First-principles data

* the reaction HCOOH* → COOH* + H* on Ir(111) precovered with 2.9 PF3 per nm², 1.03 nm² cell: rev-vdW-DF2 C-H distance in the transition state (breaking bond) 1.19 Å, magnitude of the transition state's imaginary frequency (rigid slab) 353 cm-1, net Bader charge on the adsorbate in the transition state -0.20 e, zero-point correction to the forward barrier -0.08 eV
* V_N carrying 2 extra H atoms near the Si3N4 interface with the polar faces of GaN, interface 2 between GaN (N face, (000-1)) and amorphous Si3N4, 1.4 Å into the Si3N4: HISS (remark: one site in one model; one charge is only metastable; the passivant doesn't stay bonded at the defect; the same calculation in HSE06 missed its lab check) transition level above valence band of GaN (+2/+1) 0.16 eV
* Ni(CO)4* → Ni(CO)3* + CO* on Ni-terminated δ-Ni2Si(100) (b < a < c): r2SCAN+rVV10//rev-vdW-DF2 (remark: this method puts whole depositions too far uphill) reaction energy (each species adsorbed separately) -2.14 eV
* bare W(110), C atom (bonded to 3 C, and to W of the surface) of intact adsorbed Pt(MeCp)Me3, coverage 0.88 per nm²: RPBE ΔSCF on r2SCAN+rVV10 geometries (remark: its lab check passed, but had no case like this; partly dissociated, with a bond stretched by over 18%; at best metastable, as a reacted form is lower) core-level C 1s binding energy (from the Fermi level, calibrated to one measured line) 284.61 eV
* amorphous In-Ga-O with In:Ga = 1:2, O atom (bonded to 1 In and 2 Ga at 1.87 to 2.15 Å), pristine, quenched model 5: LAK on r2SCAN geometries (remark: such values missed their lab check; a learned potential made the glass) quadrupole coupling C_Q of ¹⁷O 5.30 MHz
* WF6 + SiHCl → W(SiHClF)F5 (insertion, gas phase): PBE0-D3(BJ)//ωB97X-D3(BJ) (remark: the same calculation in ωB97M-V missed its lab check on activation energies) activation enthalpy at 298 K (from separated reactants, singlet path) 18.0 kJ/mol
* ordered Hf0.5Zr0.5O2 (Pc, No. 7), complex of H in an interstitial position and Ti on the Hf site, polar orthorhombic phase, Hf and Zr in alternate (001) planes, charge 0, spin 1/2, about C1 symmetry, nucleus: O with 1 Ti at 2.08 Å, 2 Zr at 2.12 to 2.23 Å and 1 Hf at 2.22 Å, 2.08 Å from the atom with the most spin: DD-PBE0 on HSE06 geometries isotropic ¹⁷O hyperfine coupling a 2.44 MHz, axial ¹⁷O hyperfine coupling b (A∥ = a + 2b) -1.62 MHz, quadrupole coupling eQVzz/h of ¹⁷O -1.38 MHz, net spin on the atom (in its Voronoi cell) 0.007 electrons
* saturated GaN(10-10) with one Ga–NH2 bond per topmost Ga and one N–H bond per topmost N, band of the rock of CH3 bonded to Si (the highest in wavenumber of 3 such; 3 modes per cell) at the reacting site after the step N-H* + SiMe3(NMe2) → N-SiMe3* + HNMe2, 1.0 nm² per periodic cell: rev-vdW-DF2 (remark: the product may have lower forms) harmonic wavenumber (intensity-weighted mean) 818 cm-1